Computed values

We ran RPBE+D3 on zincblende gallium antimonide (+2% biaxial strain parallel to (001), zero out-of-plane strain) and found that its E_strained − E_unstrained is 7.419 meV per atom and its average in-plane stress (σxx + σyy)/2 (tensile > 0) is 1.952 GPa. When LiLaTiO4 (P4/nmm) (-0.75% biaxial strain in the (001) plane) is calculated with PBE, the E_strained − E_unstrained is 0.643 meV per atom and the average in-plane stress (σxx + σyy)/2 (tensile > 0) is -1.040 GPa. When BaS (barium sulfide) (P6₃/mmc) ([11̄00] axis strained uniaxially by +0.8%) is calculated with PET-OMat-S (machine-learned potential), the E_strained − E_unstrained is 0.357 meV per atom and the uniaxial stress σ (positive in tension) is 0.423 GPa. We ran PET-OMat-S (machine-learned potential) on TaNbCN (Pmm2) ((010) biaxial strain, ε = +2.4%) and found that its E_strained − E_unstrained is 26.38 meV per atom and its average in-plane stress (σxx + σyy)/2 (tensile > 0) is 15.05 GPa. We ran rev-vdW-DF2 on AsI₃ (arsenic triiodide) (R3̄) ([11̄00] axis strained uniaxially by +1.6%) and found that its E_strained − E_unstrained is 0.815 meV per atom and its uniaxial stress σ (positive in tension) is 0.462 GPa. When In₃GaN₃As (P3m1) (+1.5% shear, axes [0001] and [112̄0]) is calculated with PET-OMAD-S (machine-learned potential), the E_strained − E_unstrained is 0.394 meV per atom and the tangential stress is 0.489 GPa. We ran SevenNet-l3i5 (machine-learned potential) on YMn6Sn6 (P6/mmm) (+2.4% uniaxial strain along [0001], other dimensions held) and found that its E_strained − E_unstrained is 6.099 meV per atom and its uniaxial stress σ (positive in tension) is 4.307 GPa. We ran PET-OMat-S+D3(BJ) (machine-learned potential) on Al₂PAs (Pm) ([010] axis strained uniaxially by -0.8%) and found that its E_strained − E_unstrained is 0.490 meV per atom and its uniaxial stress σ (positive in tension) is -0.929 GPa. We ran GFN1-xTB (tight binding) on Si2GeSn (P-6m2) (+2.4% biaxial strain in the (0001) plane, other dimensions held) and found that its E_strained − E_unstrained is 12.12 meV per atom and its average in-plane stress (σxx + σyy)/2 (tensile > 0) is 3.052 GPa. We ran PET-OMat-S (machine-learned potential) on SnSi₆C₇ (R3m) ((0001) biaxial strain, ε = +1%) and found that its E_strained − E_unstrained is 3.262 meV per atom and its average in-plane stress (σxx + σyy)/2 (tensile > 0) is 4.576 GPa. We ran r²SCAN+D3(BJ) on SnGeSSe₃ (P3m1) ([11̄00] axis strained uniaxially by +2%) and found that its E_strained − E_unstrained is 3.191 meV per atom and its uniaxial stress σ (positive in tension) is 2.163 GPa. We ran PET-OMAD-S+D3(BJ) (machine-learned potential) on InTe (indium monotelluride) (P6₃/mmc) ((0001) biaxial strain, ε = -3.6%) and found that its E_strained − E_unstrained is 17.85 meV per atom and its average in-plane stress (σxx + σyy)/2 (tensile > 0) is -2.588 GPa. We ran PET-OMat-S (machine-learned potential) on Sr₂TiCrO₆ (P4/mmm) ((001) biaxial strain, ε = -1.5%) and found that its E_strained − E_unstrained is 4.863 meV per atom and its average in-plane stress (σxx + σyy)/2 (tensile > 0) is -4.633 GPa. When Co₂PtPdSi₂ (P4̄m2) ([001] axis strained uniaxially by +3%) is calculated with PET-OMAD-S (machine-learned potential), the E_strained − E_unstrained is 9.703 meV per atom and the uniaxial stress σ (positive in tension) is 7.515 GPa. We ran PET-OMAD-S (machine-learned potential) on MgZn₅O₆ (P4̄m2) ([100] axis strained uniaxially by +0.75%) and found that its E_strained − E_unstrained is 0.227 meV per atom and its uniaxial stress σ (positive in tension) is 0.828 GPa. When ZnHgSeTe (R3m) (-4.5% biaxial strain parallel to (101̄0), zero out-of-plane strain) is calculated with PBE, the E_strained − E_unstrained is 40.39 meV per atom and the average in-plane stress (σxx + σyy)/2 (tensile > 0) is -5.047 GPa. When ZrO2 (Pbcn) (+4.5% shear strain between [100] and [001]) is calculated with MACE-MPA-0 (machine-learned potential), the E_strained − E_unstrained is 8.323 meV per atom and the tangential stress is 4.455 GPa. We ran SevenNet-l3i5 (machine-learned potential) on CoNiCu (Imm2) (+1.2% shear, axes [010] and [100]) and found that its E_strained − E_unstrained is 0.675 meV per atom and its tangential stress is 1.653 GPa. When a 2D sheet of W₂MoS₃Se₃ (uniaxially strained in-plane by +1.2%, normal to a shortest lattice vector) is calculated with Stillinger-Weber (force field), the E_strained − E_unstrained is 1.500 meV per atom and the in-plane uniaxial stress (+ tensile, − compressive) is 1.338 N/m. When SnSi₃Ge₄ (P3m1) ((0001) biaxial strain, ε = +2.4%) is calculated with GFN1-xTB (tight binding), the E_strained − E_unstrained is 11.78 meV per atom and the average in-plane stress (σxx + σyy)/2 (tensile > 0) is 3.084 GPa. We ran GFN1-xTB (tight binding) on CdGa₂O₄ (cadmium gallate) (R3m) (+4.5% shear, axes [11̄00] and [0001]) and found that its E_strained − E_unstrained is 0.640 meV per atom and its tangential stress is 0.326 GPa. We ran PBEsol on SrZrPd₂Bi₂ (R3m) (+1% strain along [11̄00], no Poisson relaxation) and found that its E_strained − E_unstrained is 0.870 meV per atom and its uniaxial stress σ (positive in tension) is 1.271 GPa. When Ba₂ZrTiO₆ (P4/mmm) ([110] axis strained uniaxially by +1.5%) is calculated with MACE-MPA-0 (machine-learned potential), the E_strained − E_unstrained is 2.279 meV per atom and the uniaxial stress σ (positive in tension) is 3.398 GPa. We ran SevenNet-l3i5 (machine-learned potential) on sphalerite zinc telluride ((110) biaxial strain, ε = -1%) and found that its E_strained − E_unstrained is 1.575 meV per atom and its average in-plane stress (σxx + σyy)/2 (tensile > 0) is -0.859 GPa. We ran GFN1-xTB (tight binding) on SiGe (Pmm2) (+0.8% biaxial strain in the (001) plane) and found that its E_strained − E_unstrained is 1.039 meV per atom and its average in-plane stress (σxx + σyy)/2 (tensile > 0) is 0.892 GPa. We ran vdW-DF on WMoS2Se2 (P-6m2) (+3% biaxial strain in the (0001) plane) and found that its E_strained − E_unstrained is 24.35 meV per atom and its average in-plane stress (σxx + σyy)/2 (tensile > 0) is 5.759 GPa. When LiNb2AgO6 (R32) (-1% uniaxial strain along [0001]) is calculated with PET-OMat-S (machine-learned potential), the E_strained − E_unstrained is 0.613 meV per atom and the uniaxial stress σ (positive in tension) is -1.622 GPa. We ran PBEsol on Zr₃HfO₈ (Amm2) ((001) biaxial strain, ε = -0.75%) and found that its E_strained − E_unstrained is 2.327 meV per atom and its average in-plane stress (σxx + σyy)/2 (tensile > 0) is -4.298 GPa. We ran PBE on w-indium nitride ((101̄0) biaxial strain, ε = -2%) and found that its E_strained − E_unstrained is 8.598 meV per atom and its average in-plane stress (σxx + σyy)/2 (tensile > 0) is -4.225 GPa. We ran PET-OMAD-S (machine-learned potential) on ZrNb₂MoN₄ (P3̄m1) ((112̄0) biaxial strain, ε = -2%) and found that its E_strained − E_unstrained is 15.45 meV per atom and its average in-plane stress (σxx + σyy)/2 (tensile > 0) is -11.68 GPa. We ran PBE+D3 on 1T-tin diselenide (+1.5% shear, axes [11̄00] and [112̄0]) and found that its E_strained − E_unstrained is 0.697 meV per atom and its tangential stress is 0.553 GPa. We ran EAM (force field) on γ-TiCu ((001) biaxial strain, ε = +0.75%) and found that its E_strained − E_unstrained is 0.389 meV per atom and its average in-plane stress (σxx + σyy)/2 (tensile > 0) is 0.558 GPa.